DFT results

With r2SCAN, we obtain for Er3Si5 on InAlAs2(001) an interface energy of 0.21 J/m².
Calculations on Mo$_{2}$C (space group Pnnm) with r2SCAN yield a width of hyperbolic range of 0.00 eV.
Calculations on SrCa$_{2}$PN (space group P4/mmm) with HSE06 + SOC yield a undoped conductivity over relaxation time (600 K) of 3.7e-05 ×10¹⁸ per Ω m s and a undoped conductivity over relaxation time (900 K) of 0.0031 ×10¹⁸ per Ω m s.
Calculations on p-type carriers in NaHgPO$_{4}$ (space group Cmcm) with HSE06 + SOC yield a Seebeck coefficient at 300 K (doping 1e+18 per cm³) of 681 μV/K, a Seebeck coefficient at 300 K (doping 1e+19 per cm³) of 483 μV/K, a Seebeck coefficient at 300 K (doping 1e+20 per cm³) of 292 μV/K and a Seebeck coefficient at 300 K (doping 1e+21 per cm³) of 129 μV/K.
Calculations on SbTe glass (atomic ratio Sb:Te = 18:82) with r2SCAN+rVV10 yield a formation energy of 0.064 eV/atom.
Calculations on TaNi$_{12}$Ga$_{3}$ (space group P4/mmm) with r2SCAN + SOC yield an orbital moments (spins along c, Ta) of -0.002 μB and an orbital moments (spins along a, Ta) of -0.001 μB.
Calculations on interstitial Cu in UO3 (space group Pm-3m) (in equilibrium with the phases into which the crystal would decompose) with r2SCAN with HSE06 band edges (remark: further charges may be stable; The perfect crystal gains by a distortion that a defect or a carrier set off in another calculation, so it is probably unstable at 0 K, and these numbers are for the undistorted form) yield a formation energy with Fermi level at valence band top (charge +1) of -1.34 eV and a formation energy with Fermi level at valence band top (charge 0) of 0.95 eV.
With r2SCAN+rVV10 with HSE06 band edges, we obtain for tetragonal Pb$_{2}$ZrTiO$_{6}$(100) [perovskite (110)] on top of orthorhombic Sr$_{2}$Nb$_{2}$O$_{7}$(010) (remark: this method missed its lab check) a conduction offset (film less substrate) of 0.63 eV.
Calculations on Ca2RhPt2 (space group Immm) with r2SCAN yield a field gradient's asymmetry (Rh) of 0.55.
With r2SCAN with HSE06 band edges, we obtain for W on Ta's site in Aurivillius-phase SrBi2Ta2O9 (space group Cmc21) (in the growth that favours it most) (remark: further charges may be stable) a formation energy with Fermi level at valence band top (charge +1) of -2.35 eV, a formation energy with Fermi level at valence band top (charge 0) of 0.71 eV and a formation energy with Fermi level at valence band top (charge -1) of 4.68 eV.
With r2SCAN, we obtain for FeAl2Si2 (space group C2/m) a field gradient Vzz (Fe) of 2.10 ×10²¹ V/m² and a field gradient's asymmetry (Fe) of 0.94.
With r2SCAN, we obtain for Pd$_{8}$PtAl$_{2}$ (space group C2/m) a field gradient Vzz (Pt) of -2.85 ×10²¹ V/m² and a field gradient's asymmetry (Pt) of 0.37.
Calculations on MnPt$_{2}$Au (space group P4/mmm) with r2SCAN yield a field gradient Vzz (Au) of -9.33 ×10²¹ V/m², a field gradient's asymmetry (Au) of 0.00, a quadrupole coupling size (Au) of 123 MHz and a highest NQR line (Au) of 61.7 MHz.
Calculations on SrCaMnSe$_{3}$ (space group Cmcm) with r2SCAN + SOC yield an orbital moments (spins along [1 0.02 0], Mn) of 0.019 μB and an orbital moments (spins along [−0.18 1 0], Mn) of 0.017 μB.
With r2SCAN, we obtain for Ti$_{2}$Rh$_{5}$Ir (space group Amm2) a field gradient Vzz (Ir) of -5.32 ×10²¹ V/m², a field gradient's asymmetry (Ir) of 0.24, a quadrupole coupling size (Ir) of 105 MHz and a highest NQR line (Ir) of 53.0 MHz.
Calculations on Sr$_{3}$Mo$_{2}$N$_{6}$ (space group Imm2) with HSE06 + SOC yield a undoped Seebeck coefficient (a, 900 K) of -1009 μV/K and a undoped Seebeck coefficient (c, 900 K) of 519 μV/K.